formula & space group & method & remark & result \\
\hline
Ti$_2$Rh$_5$Si & #55 & DFT (r2SCAN) & - & electrons per atom (filled shells, Ti 3d) 2.7; band centre from the Fermi level (filled shells, Ti 3d) -2.92 eV; electrons per atom (filled shells, Rh 4d) 8.3; band centre from the Fermi level (filled shells, Rh 4d) -3.09 eV; electrons per atom (filled shells, Si 3p) 2.8; band centre from the Fermi level (filled shells, Si 3p) -4.54 eV \\
Cs$_2$Pu$_3$RuO$_{12}$ & #12 & DFT (r2SCAN) & - & mean electron effective mass 2.00 m_e \\
CaInGa$_3$ & #31 & DFT (r2SCAN) & - & mean Bader charge (Ca) 1.36 e; mean Bader charge (In) -0.31 e; mean Bader charge (Ga) -0.35 e \\
SrBi$_2$InO$_6$ & #146 & DFT (r2SCAN) & - & states at the Fermi level 0.15 per eV per atom \\
C$_8$H$_4$O$_4$Zn & #14 & r2SCAN+rVV10 & - & mean electron effective mass 6.40 m_e \\
BaAuSe3 & P21/m & r2SCAN+rVV10 & elastically unstable & elastic constant (C11) 45.0 GPa; elastic constant (C12) 13.5 GPa; elastic constant (C13) 9.4 GPa; elastic constant (C22) 75.4 GPa; elastic constant (C23) 12.1 GPa; elastic constant (C33) 32.3 GPa \\
CaMn$_2$O$_2$(PO$_4$)$_2$ & #70 & hybrid DFT (HSE06) & - & theoretical least direct gap 1.57 eV \\
NaMn(CO$_3$)$_2$ & #2 & r2SCAN+SOC & - & magnetic anisotropy constant 1.02 MJ/m³; magnetic anisotropy energy 0.67 meV per magnetic atom \\
Ta$_5$W & #65 & DFT (r2SCAN) & - & wavelength (dip in reflectance) 580 nm; reflectance (dip in reflectance) 43 % \\
CsLi$_2$LaI$_6$ & #148 & r2SCAN shifted to the HSE06 gap+SOC & - & refractive index at 589 nm (across c) 1.86; refractive index at 589 nm (along c) 1.83 \\
Y$_2$Cu$_3$AuAl$_4$ & #115 & DFT (r2SCAN) & - & resistivity times mean free path along worst axis 16.1 ×10⁻¹⁶ Ω m² \\
LiPb$_2$OsO$_6$ & #14 & DFT (r2SCAN) & - & volume 12.6 Å³/atom \\